| Compound | Symmetry | System | Functional | Remark | Result |
|---|---|---|---|---|---|
| GaGeS3 | P-31m | - | HSE06+D3 | doubtful: two programs disagree under rev-vdW-DF2 | lattice parameter c 6.611 Å |
| KNa2H3Cl6 | C2/m | - | PET-OMAD-S (machine-learned potential) | - | aggregate shear-wave velocity V_S 1.473 km/s; Debye temperature Θ_D from the average sound velocity 168.9 K |
| (001)-oriented AuCuSeS3 surface | P21/m | 15.3 Å film | DFT-r2SCAN | - | CBM depth below vacuum 4.6 eV |
| YScRuAg | P4mm | point defect Y_i^0, 32-atom cell, from the pure elements | DFT-PBEsol | - | defect formation energy 4.7 eV |
| Ba4N2ClI | C2/m | - | r2SCAN0 | - | calculated band gap 2.8 eV |
| V4NiGa | Cmmm | (010) surface, 6.2 Å film | DFT-r2SCAN | - | WF 5.2 eV |
| CaSb | P63/mmc | point defect Ca_Sb^0, 32-atom cell | DFT (LDA) | - | calculated HOMO-LUMO energy gap ΔE_HL 0.000 eV |
| Mg4Te3SO16 | P-43m | - | DFT-PBEsol | - | 50th-percentile optical transition energy 8.959 eV |
| BaInBi4 | F-43m | point defect Mg_In, 1 in 4 | DFT-PBEsol | - | energy of substitution 0.3 eV |
| La6InGe2 | P-62m | - | DFT-r2SCAN | - | N(E) within ~0.4 eV of E_F 1.004 states/eV per atom |
| V2CGe | R3m | point defect v_V^0 (site 1 of 2), 28-atom cell | WC | - | N(E) within ~0.4 eV of E_F 0.597 states/eV per atom |
| ScHCl | R-3m | neutral H vacancy, 24-atom cell, from the pure elements | r2SCAN+D3(BJ) | - | defect formation energy 1.1 eV |
| C14 TaCo2 | - | point defect As_Co (site 2 of 2), 1 in 24 | DFT-r2SCAN | - | energy of substitution -0.6 eV |
| Ba2N2At | C2/c | (010) surface, 4.4 Å film | DFT-PBEsol | - | E_surf 0.4 J/m^2 |
| Co4Ni | C2/m | (100) surface, 3.5 Å film | vdW-DF2 | - | WF 4.5 eV |
| (010)-oriented La3PtCu surface | C2/m | 8.1 Å film | DFT-r2SCAN | - | average nearest-neighbor distance 2.768 Å; film thickness measured between the outermost atomic centers 6.298 Å; shortest interatomic distance 2.469 Å |